optB86b-vdW run on TiCoSi₄ (112̄0) surface (space group R3̄m), 3.6 Å thick finished: electronic density of states near the Fermi level (within about 0.2 eV) = 0.540 states/eV per atom
r2SCAN run on Zr₂B (112̄0) surface (space group R3m), 9.5 Å thick (remark: doubtful: the cells may differ in a second way, such as a distortion that only some of them made, so their differences needn't come from the stated change) finished: electronic density of states near the Fermi level (within about 0.2 eV) = 0.876 states/eV per atom